{"compound": "SiSn (Sn fraction 0.03125)/SiGe (Ge fraction 0.34375) heterostructure grown on Si(001)", "method": "HSE06 + SOC", "conduction band offset (Si0.65625Ge0.34375 relative to Si0.96875Sn0.03125) [eV]": 0.123, "valence band offset (Si0.96875Sn0.03125 relative to Si0.65625Ge0.34375) [eV]": -0.219, "calculated bandgap of Si0.96875Sn0.03125 [eV]": 0.971, "calculated bandgap of Si0.65625Ge0.34375 [eV]": 0.875}
{"compound": "AlGaSb (Al fraction 0.125)/AlGaSb (Al fraction 0.25) heterostructure grown on In0.0625Al0.9375Sb(001)", "method": "HSE06 + SOC", "conduction band offset (Al0.25Ga0.75Sb relative to Al0.125Ga0.875Sb) [eV]": 0.112, "valence band offset (Al0.125Ga0.875Sb relative to Al0.25Ga0.75Sb) [eV]": 0.0630, "calculated bandgap of Al0.125Ga0.875Sb [eV]": 0.557, "calculated bandgap of Al0.25Ga0.75Sb [eV]": 0.733}